First-principles data

Q: What does r2SCAN give for Os2TiAl [P4/mmm]?
A: The volume per atom is 14 Å^3/atom.

Task: estimate the rev-vdW-DF2 result for SiP2S [Pmmn].
Answer: volume per atom 22 Å^3/atom